orthorhombic TiSi2 in Cmcm, suspended 0.78 nm diameter [001]-oriented nanowire, Ti4Si8 per period, 12 atoms in total / r2SCAN (remark: this method missed its lab check on elements' work functions; magnetic here, unlike the bulk, perhaps spuriously) / work function 4.05 eV